DFT-r2SCAN run on Ba2Pt3AuGa4 [P-4m2] finished: V/N = 21.5 Å3/atom